2H-WS2 (P63/mmc), Mo on W's site next to interstitial H, 2H polytype, at the measured lattice, charge -1, atom: S with 2 W at 2.39 to 2.41 Å and 1 Mo at 2.41 Å, 2.4 Å from the defect by DFT (r2SCAN) → S Bader charge q (ground state) -0.69 e, defect-induced change in the Bader charge on sulfur -0.01 e
C-substituted InP (F-43m, 1.56% C occupancy on the In site, 3.1×10²⁰ cm⁻³), periodic array of neutral dopants, at the undoped r2SCAN+rVV10 lattice, a competing form, site symmetry -43m by DFT (r2SCAN) (remark: not checked against measurements) → ΔE relative to the most stable form with 3m site symmetry 0.21 eV, average C nearest-neighbor distance 2.022 Å, off-centre displacement of carbon 0.00 Å
P21/c ZrO2 with 12.5% of the cations replaced by Y, charge-balanced by O vacancies at 3.12% site concentration, clamped to the polar phase's (001) plane at +2% biaxial strain, in its own lowest orientation, one quasi-random Zr28Y4O62 cell by DFT-PBEsol (remark: not checked against measurements; a more distorted form of the stress-free polar phase is lower) → energy relative to the polar orthorhombic Pca2_1 film -72.4 meV per formula unit
Ni (Fm-3m), in shear on (111) along [-1-12], other stresses relaxed by DFT-PBEsol → strain normal to the shear plane at 1.4% shear strain 0.0 %, strain normal to the shear plane at 3.5% shear strain 0.1 %, strain normal to the shear plane at 7% shear strain 0.4 %, strain normal to the shear plane at 10.5% shear strain 1.0 %, strain normal to the shear plane at 14% shear strain 1.7 %
sinoite (disilicon dinitride oxide), Cr-on-Si substitution, net spin 2 μB at charge 0 and 3 μB at charge -1 by DFT (r2SCAN) (remark: such energies were too low in their lab check) → vertical luminescence energy for conduction-band electron capture, initial defect charge 0 1.57 eV, vertical optical transition energy for electron ionization at q = -1 3.70 eV, E_em^vert (h⁺ capture, initial q = -1) 1.93 eV, vertical photoionization energy for hole emission from charge state 0 4.06 eV
gas-phase dissociation MnCp(CO)2(NCMe) → MnCp(CO)2 + MeCN, NCMe: acetonitrile by B2GP-PLYP-D3(BJ)//ωB97X-D3(BJ) (remark: not checked against measurements; the double hybrid and the other functionals disagree; a ground state's spin is unsure; spin-contaminated) → energy required to break the bond at T = 0 K 2.06 eV
reaction HCl + AlCl2(AsH2)(H2O) → AsH3 + AlCl3(H2O) in aqueous solution, undissociated molecules at 1 mol/L in pure water, no explicit solvent by ωB97M-V/C-PCM//B3LYP-D4 (remark: checked against only a few measurements) → ΔG_rxn at 25 °C -104.6 kJ mol⁻¹
Cl-dosed clean Cu(111), 9.1 Cl atoms/nm², one impact of a neutral 15 eV Ar atom, incident along the normal, on a line that passes 0.84 Å from Cl 1.6 Å above the top and 0.17 Å from Cu 0.4 Å below the top, slab at 0 K, at the moment of the greatest force on the projectile by r2SCAN+rVV10 on r2SCAN geometries (remark: not checked against measurements; one trajectory, not a mean) → potential energy with respect to the substrate at rest and the projectile at infinite separation 6.23 eV
Al(CH3CH(CH2)CH3)(iPr-amd) adsorbed on Al-terminated NiAl(100), iPr-amd: N,N'-diisopropylacetamidinate by rev-vdW-DF2 → shortest adsorbate-surface Al-Al bond length 2.52 Å, nearest surface Al distance from adsorbate C 2.07 Å, nearest surface Al distance from adsorbate N 2.01 Å, longest intra-adsorbate Al-C bond length 2.52 Å, longest intra-adsorbate C-C bond length 1.54 Å, r(Al–N) within the adsorbate 1.99 Å
reaction of Rh(OH)2F4 with H2O to form Rh(OH)3F3 and HF in the gas phase by PBE0-D3(BJ)//ωB97X-D3(BJ) (remark: the same calculation in ωB97M-V missed its lab check on activation energies) → Δ‡H at 298 K (quartet path, vs. separated reactants) 54.5 kJ mol⁻¹
a free-standing (100) film of 6 cation layers cut from polar orthorhombic (Pca21) ZrO2, polar axis c, 1×2 cell, bare, doped with 1 N for O and 1 F for O per 51 Å² cell, dopants in the outermost cation layer by r2SCAN+rVV10 (remark: not checked against measurements; the k-mesh can miss a band edge) → ionisation potential of the dopant-side surface 7.04 eV, IE (face away from the dopants) 7.44 eV, electron affinity of the surface near the dopants 3.32 eV, far-side electron affinity 3.73 eV, computed E_g (counting any surface states) 3.72 eV
wurtzite aluminium nitride (P6_3mc), Si-on-Al substitution neighboring the N self-interstitial, charge +1, spin 1/2, about Cs symmetry, nucleus: Al with 5 N at 1.85 to 2.20 Å, 2.2 Å from the atom with the most spin, mean of 2 alike by hybrid DFT (HSE06) (remark: the isotropic part lacks core polarization) → smallest-magnitude principal value of the ²⁷Al hyperfine tensor 7.81 MHz, ²⁷Al principal hyperfine constant A_ii (middle in magnitude) 8.07 MHz, largest-magnitude principal component of A(²⁷Al) 16.5 MHz
amorphous ternary oxide containing gallium and zinc in a mole ratio of 1 to 5, O atom (bonded to 2 Ga and 1 Zn at 1.84 to 2.08 Å), defect-free, quenched sample 4 by LAK on r2SCAN geometries (remark: such values missed their lab check; a learned potential made the glass) → ¹⁷O quadrupolar coupling constant C_Q -3.31 MHz
β-Si3N4(0001) with NH2 and NH coverages of 6.0 and 6.0 nm⁻², etch step (*N)2(*NH)Si(CH3) + HF(g) + H2O(g) → (*N)2SiF(CH3)···*NH2 + H2O(g) (HF adding across the Si-N back bond (to *NH), with H2O as the proton's relay), 1.50 nm² cell by transition-state theory on HSE06-D3(BJ)//r2SCAN+rVV10 with a CCSD(T) cluster correction (remark: r2SCAN+rVV10 missed its lab check on barriers; a proton is already shared or passed in the adsorbed state; the products lie above the transition state) → log base 10 of the per-second reaction rate constant of the adsorbed species at 25 °C -11.3, log base 10 of the per-second reaction rate constant of the adsorbed species at 250 °C -1.5, log base 10 of the per-second reaction rate constant of the adsorbed species at 600 °C 3.7
reaction SiH3CH3* → SiH2CH3* + H* on Si-terminated C54-TiSi2(111) precovered with 3.9 (Cp) per nm², 1.82 nm² cell by r2SCAN+rVV10//rev-vdW-DF2 (remark: the same calculation in rev-vdW-DF2 missed its lab check on clean surfaces' barriers; the layer has a lower arrangement that the search missed) → activation barrier relative to the adsorbed reactant 0.68 eV, TS energy vs. gas-phase reactant 0.36 eV
amorphous HfO2 with 6.7 OH/nm², those unreacted O-H bonds that were held in place (4 per cell) around the step O-HfCl3* + H2O → O-HfCl2(OH)* + HCl (earlier: HfCl4 binds at O-H and loses Cl as HCl), 1.2 nm² cell by finite-field PBEsol (remark: not checked against measurements; one small patch, and a learned potential made the glass; each bond is taken as a local mode) → total integrated IR intensity of their stretching bands before the step (out-of-plane polarization) 97 km/mol
a CuInP2S6-type monolayer of AgAlP2Se6, relaxed from a polar start, dipole pointing up by DFT (r2SCAN) (remark: not checked against measurements; it has no polar well) → VBM relative to the vacuum level above -5.720 eV, CBM energy referenced to the top-surface vacuum level -3.862 eV
metathesis reaction WBr5(g) + SiH3N(CH3)2(g) → W(N(CH3)2)Br4(g) + SiH3Br(g) by ωB97X-D3(BJ) → ΔS_r(T = 298 K, P = 1 bar) -7.2 J/(mol K), zero-point energy correction to the reaction enthalpy -0.1 kJ mol⁻¹
clean surface of Al2O3 in the amorphous phase, C atom (in C2H5S; bonded to 3 H and C) of reacted EtSH (split into C2H5S (on Al) and H (on O)), coverage 0.90 per nm² by r2SCAN+rVV10 (remark: one small patch, and a learned potential made the glass; other products may be lower) → length of the shortest carbon–hydrogen bond 1.09 Å, max. C-H bond distance 1.10 Å, interatomic distance between bonded C atoms 1.52 Å, z coordinate relative to the highest non-hydrogen atom of the slab without adsorbate 1.7 Å
bare cubic TaN(100), distorted, F atom (bonded to C, and to Ta of the surface) of intact adsorbed hexafluorobutadiene, coverage 0.65 per nm² by RPBE ΔSCF on r2SCAN+rVV10 geometries (remark: its lab check passed, but had no case like this; the thin slab distorts; the surface is metastable, as it has a lower form; the slab is probably too thin, so it may be 0.4 eV off; at best metastable, as a reacted form is lower) → binding energy of the F 1s photoemission line (zero at the Fermi level, calibrated using one measured line) 686.40 eV
Si(110), with one H on each top Si atom, etch step H2O2(g) → H2O (near the surface, with no covalent bond to it) + O (on the site's own Si and its neighbour Si), with the surface's Si-Si (the named bond) parted (the first reaction of H2O2 near the Si-Si chain bond of (*Si)(*SiH)2SiF), 1.25 nm² cell by rev-vdW-DF2//r2SCAN+rVV10 (remark: r2SCAN+rVV10 missed its lab check on barriers; another bond may react more easily) → energy barrier from the adsorbed reactants to the transition state 0.46 eV, energy of the transition state with respect to the infinitely separated reactants 0.19 eV, activation energy of the reverse reaction 4.94 eV, effective barrier (largest energy rise from an earlier to a later state along the pathway) 0.46 eV
aqueous cleavage of the Si-O bond of Si(OH)2-O in the ring Si(OH)2O(SiH2O) (a cluster model of strained SiO2) by HF2⁻ with NH4⁺, 3 further explicit waters, etchant at 1 mol/L, its parts already together, associative path by PBE0-D3(BJ)/SMD//B3LYP-D4 (remark: this method missed its lab check) → Gibbs energy change ΔG for forming the prereaction complex from the separated reactants at 25 °C 7.1 kJ mol⁻¹, ΔG at 25 °C from the separated reactants to the first transition state (Si–F bond formation with hydrogen transfer) 27.3 kJ mol⁻¹, Gibbs free energy change for forming the intermediate adduct from the separated reactants at 25 °C -26.4 kJ mol⁻¹, ΔG‡ of the second TS (Si–O scission with H transfer, 25 °C) measured from the separated reactants -23.6 kJ mol⁻¹, relative free energy of the product complex (PC) at 25 °C, with the sum of the isolated reactants set to zero -101.3 kJ mol⁻¹
amorphous In-Ga-Zn oxide (In:Ga:Zn = 1:4:1), O atom (bonded to 1 In, 2 Ga and 1 Zn; 3.37 Å from the defect) at an O vacancy (charge +2; the missing O was bonded to 2 Ga and 1 Zn; nearest metals Ga at 2.0 Å, Ga at 2.3 Å, Ga at 2.6 Å, Zn at 2.7 Å and In at 3.4 Å) by DFT (r2SCAN) (remark: not checked against measurements; a learned potential made the glass; includes a lasting rearrangement of the glass; without the cell's charged background, about 0.2 eV higher per unit of positive charge; with the core hole its sign may differ) → initial-state chemical shift of the O 1s binding energy from its mean in the defect-free film 0.29 eV, initial-state O 1s core-level binding energy shift relative to the same atom in the defect-free structure 0.19 eV
the reaction Si3H8* → SiH3SiH2* + SiH3* on Si-terminated NbSi2(10-12) precovered with 6.5 Br per nm², 1.53 nm² cell by harmonic transition-state theory on r2SCAN+rVV10//rev-vdW-DF2 (remark: the same calculation in rev-vdW-DF2 missed its lab check on clean surfaces' barriers; the surface itself rearranges; an adsorbed state may be short-lived; the layer rearranges into a higher form than its reference, and a lower one may exist; only an estimate, as no saddle converged) → log10(k_f/s⁻¹) at 200 °C -15.4, log10(k_f/s⁻¹) at 300 °C -11.2, log10(k_f/s⁻¹) at 400 °C -8.2
bare Ru(0001), C atom (bonded to 3 H and C; C-C 1.50 Å; one of 2 alike) of intact adsorbed (3-aminopropyl)triethoxysilane, coverage 0.63 per nm² by r2SCAN ΔSCF on r2SCAN+rVV10 geometries (remark: its lab check passed, but had no case like this) → binding energy of the C 1s photoemission line (zero at the Fermi level, calibrated using one measured line) 285.10 eV
the reaction SiH2OH* → SiH2* + OH* on Mo/Si-terminated tetragonal MoSi2(110) by r2SCAN+rVV10//rev-vdW-DF2 (remark: the same calculation in rev-vdW-DF2 missed its lab check) → activation barrier relative to the adsorbed reactant 0.76 eV
4H-carborundum, As-on-Si substitution neighboring a P-on-Si substitution, 4H polytype, charge 0, on the Si site with 4 C at 1.88 to 1.89 Å and the Si site with 4 C at 1.89 to 1.90 Å by DFT (r2SCAN) → Bader partial charge q on one carbon atom lying 1.4 Å from the defect center -2.38 e, Bader partial charge q on one carbon atom lying 2.1 Å from the defect center -2.36 e, ⟨q_Bader⟩ over 2 C atoms at 2.6 Å from the defect centre -2.31 e, ⟨q_Bader⟩ over 2 Si atoms at 2.6 Å from the defect centre 2.75 e, ⟨q_Bader⟩ over 2 C atoms at 3.0 Å from the defect centre -2.53 e, Bader partial charge q on one carbon atom lying 3.4 Å from the defect center -2.35 e
gas-phase ion-pair formation e⁻ + CoCp(CO)(py) → CoCp(CO)⁻ + pyridine⁺ + e⁻, py: pyridine by r2SCAN-D4//ωB97X-D3(BJ) (remark: not checked against measurements; a ground state's spin is unsure) → thermodynamic energy threshold E_thr at 0 K 8.42 eV
Ga2O3 in the amorphous phase, Ga atom (neighbours O at 1.84, 1.88 and 1.98 Å; H at 1.61 and 1.78 Å; nearest metal Ga at 3.06 Å; 1.58 Å from the defect) at an O vacancy holding two H (charge 0; as two H on metals; the missing O was bonded to 3 Ga; nearest metals Ga at 1.6 Å, Ga at 2.0 Å, Ga at 2.1 Å, Ga at 3.0 Å and Ga at 3.6 Å) by HSE06 on r2SCAN geometries (remark: such values missed their lab check; a learned potential made the glass) → ⁷¹Ga C_Q -15.0 MHz, η (EFG) 0.74
amorphous InGaZnO_x (In/Ga/Zn molar ratio 2/1/2), Zn atom (with a share of the trapped electrons; neighbours O at 1.91 and 1.97 Å; nearest metal Ga at 2.49 Å; 1.5 Å from the defect) at an O vacancy (charge 0; the missing O was bonded to 2 In, 1 Ga and 1 Zn; nearest metals Zn at 1.5 Å, Ga at 1.6 Å, In at 2.7 Å, In at 2.7 Å and Zn at 3.2 Å) by LAK ΔSCF on r2SCAN geometries (remark: not checked against measurements; a learned potential made the glass) → Zn 2p chemical shift in binding energy, referenced to the average of all Zn sites in the defect-free film 0.15 eV
rock-salt CaO with 2 Be for Ca in 16 formula units, one quasi-random cell, stress-free by DFT (LDA) (remark: not checked against measurements) → total energy referenced to 0.875 NaCl-type CaO plus 0.125 wurtzite-type BeO 215.8 meV per formula unit
dinickel silicide (Pnma), Mo diffusion by exchange with a vacancy, on Ni's site, paired with a vacancy of Ni, axes b < a < c by RPBE on r2SCAN geometries (remark: not checked against measurements) → solute–vacancy binding energy (positive = attractive) 0.12 eV